Calculated properties

amorphous Si3N4 functionalized with NH2 (4.3/nm²) and NH (4.3/nm²), etch step (*N)3SiF + HF(g) + H2O(g) → (*N)2SiF2 + *NH + H2O(g) (HF breaking the Si-N back bond, with H2O as the proton's relay), at the silicon atom that originally has one 1.61 Å Si-F bond and 1.74, 1.74 and 1.75 Å Si-N bonds, losing the 1.74 Å bond, 1.16 nm² per cell | HSE06-D3(BJ)//r2SCAN+rVV10 with a ωB97M-V cluster correction (remark: r2SCAN+rVV10 missed its lab check on barriers; a lower path may exist; its edge-sharing tetrahedra may be unusually reactive; one patch of a glass that a learned potential made; one site of one small amorphous model; the surface is metastable, as it has a lower form) | Ea (from the adsorbed state): 1.97 eV | TS energy relative to isolated reactants: 0.79 eV | transition-state energy relative to the adsorbed products: 2.58 eV
amorphous SiO2 with 4.1 OH per nm², reaction Si(OH)(OtBu)3 → C12H27O4Si* + H* (by O-H scission, opening one of the surface's Si-O bonds; Si(OH)(OtBu)3 = tris(tert-butoxy)(hydroxy)silane), 1.45 nm² cell | HSE06-D3(BJ)//r2SCAN+rVV10 (remark: r2SCAN+rVV10 missed its lab check on barriers; one patch of a glass that a learned potential made; the slab has a lower form) | activation barrier relative to the adsorbed state: 1.30 eV | ETS relative to the separated reactants: -0.33 eV
clean silicon (001) surface with a 2×1 reconstruction, reaction SiCl4(g) → SiCl3* + Cl* (dissociative adsorption; the two halves go to the two atoms of one dimer) at whichever two nearby dimer atoms give the lowest path (bare Si and bare Si), periodic surface cell, 2.36 nm² | RPBE//r2SCAN+rVV10 (remark: r2SCAN+rVV10 missed its lab check on barriers) | Ea from the adsorbed state: 0.32 eV | ETS relative to separated reactants: 0.57 eV | barrier for the reverse reaction: 2.18 eV | energetic span of the reaction path (largest rise from any state to a later one): 0.57 eV
slab of Ge(110) whose top-layer atoms are each capped with one H, etch step (*Ge)(*GeH)2GeH + MeOH(g) → (*Ge)(*GeH)2Ge(OCH3) + H2(g) (MeOH replacing H), supercell cross-section 1.36 nm² | RPBE//r2SCAN+rVV10 (remark: r2SCAN+rVV10 missed its lab check on barriers) | Ea (from the adsorbed state): 1.89 eV | TS energy relative to isolated reactants: 1.98 eV | transition-state energy relative to the adsorbed products: 1.82 eV | overall Ea (max. rise from any state to a later one, incl. desorption): 1.98 eV
bare TiN(100), reaction Hf(NMe2)4 → C8H23HfN4* + H* (by C-H scission, on the surface's metal atoms; Hf(NMe2)4 = tetrakis(dimethylamido)hafnium), 1.16 nm² cell | RPBE//r2SCAN+rVV10 (remark: r2SCAN+rVV10 missed its lab check on barriers; crowded by its periodic images) | activation barrier relative to the adsorbed state: 1.19 eV | ETS relative to the separated reactants: 1.87 eV
hydrogen-passivated germanium (001) surface with 2×1 periodicity, reaction H* + H* → H2(g) (recombinative desorption) at the two atoms of one dimer (Ge-H and Si-H), periodic surface cell, 2.56 nm² | HSE06-D3(BJ)//r2SCAN+rVV10 with a ωB97M-V cluster correction (remark: r2SCAN+rVV10 missed its lab check on barriers; a higher saddle may lie on the way; other bonds change too; the surface rearranged as it relaxed) | forward reaction barrier, Ea,fwd: 2.45 eV | barrier for the back reaction of the adsorbed products: 0.67 eV
amorphous Al2O3 with 7.2 OH per nm², reaction OH* + EtSH → SEt* + H2O (EtSH = ethanethiol), 1.11 nm² cell | ωB97M-V//r2SCAN+rVV10 (remark: r2SCAN+rVV10 missed its lab check on barriers; an unconfirmed saddle; one patch of a glass that a learned potential made; other bonds change too; the slab has a lower form) | activation barrier relative to the adsorbed state: 0.80 eV | ETS relative to the separated reactants: -0.06 eV
a-HfO2 with an areal fluorine density of 6.7×10¹⁴ cm⁻², ligand transfer F* + Ga(NMe2)3 → NMe2* + GaF(NMe2)2, which hands NMe2 to a top Hf atom (originally bonded to 5 F and 1 O), 1.19 nm^2 surface supercell | ωB97M-V//r2SCAN+rVV10 (remark: r2SCAN+rVV10 missed its lab check on barriers; a higher saddle may lie on the way; a lower path may exist; one patch of a glass that a learned potential made; the surface is metastable, as it has a lower form) | Ea from the adsorbed state: 1.96 eV | transition state energy with respect to the separated reactants: -0.60 eV | ETS − E_products(ads): 0.48 eV
model native oxide of W: a-WO3, 4.1 OH nm⁻², reaction O-H* + RuCp2 → O-Ru(C5H5)* + CpH (RuCp2 = bis(cyclopentadienyl)ruthenium), simulation cell cross-section 1.46 nm² | rev-vdW-DF2//r2SCAN+rVV10 (remark: r2SCAN+rVV10 missed its lab check on barriers; an approximate top, which may be no true saddle; one patch of a glass that a learned potential made) | activation barrier relative to the adsorbed state: 1.17 eV | ETS relative to the separated reactants: 0.29 eV
clean germanium-terminated silicon (001) surface, 2×1, reaction Bi (second layer) + Ge (top layer) → Bi (top layer) + Ge (second layer) (direct exchange between the top two layers; the two bonded atoms swap places directly, with no adatom or vacancy to help), periodic surface cell, 2.36 nm² | RPBE//r2SCAN+rVV10 (remark: not checked against measurements) | forward reaction barrier, Ea,fwd: 0.56 eV | barrier for the reverse reaction: 1.58 eV
clean (110)-oriented GaSb surface, reaction Sn (adatom) + Ga (top layer) → Sn (top layer) + Ga (adatom) (an adatom's exchange into the top layer), periodic surface cell, 1.58 nm² | HSE06-D3(BJ)//r2SCAN+rVV10 (remark: not checked against measurements) | forward reaction barrier, Ea,fwd: 0.99 eV | barrier for the reverse reaction: 1.12 eV